| crystal | space group | system | functional | result |
|---|---|---|---|---|
| collinsite (Ca2Mg(PO4)2·2H2O) | - | - | r²SCAN | calcium phonon band centre 201 cm^-1; magnesium phonon band centre 322 cm^-1; hydrogen phonon band centre 1683 cm^-1; phosphorus phonon band centre 640 cm^-1; oxygen phonon band centre 496 cm^-1 |
| strontium metasilicate (SrSiO3) | No. 2 | at 600 K | r²SCAN | a-axis phonon thermal conductivity κph 1.4 W/(m·K); lattice thermal conductivity along [010] 1.4 W/(m·K); lattice thermal conductivity κl in the c direction 1.4 W/(m·K) |
| CsErZnSe3 | Cmcm | at 600 K | r2SCAN+rVV10 | median heat-carrier MFP 7.0 nm; median group velocity vg of the heat carriers 1.5 km/s; median phonon lifetime (heat-carrying modes) 4.9 ps |
| GeSiS4 | No. 82 | at 600 K | r²SCAN | percentage ratio of third-order to harmonic forces under classical thermal sampling 22; percent 4-phonon contribution to τ⁻¹ of heat-carrying phonons 18; wave-like tunneling share of κL in percent 2 |